compound & space group & theory & remark & vt (polycrystal) [km s⁻¹] & Debye temperature derived from elastic moduli [K] \\
\hline
calcium molybdenum nitride Ca2MoN3 & P-1, #2 & GGA-PBEsol & - & 3.165 & 430.1 \\
HfZr3VN5 & I4mm & GGA-PBEsol & not the ground state & 4.231 & 625.0 \\
Zr-V-Mo-Ir compound Zr4VMo5Ir2 & Amm2, #38 & PET-OMAD-S (machine-learned potential) & - & 2.409 & 313.3 \\
Ir-Al-In-Sn compound Ir4Al2InSn3 & Pm, #6 & PET-OMat-S (machine-learned potential) & - & 2.096 & 263.9 \\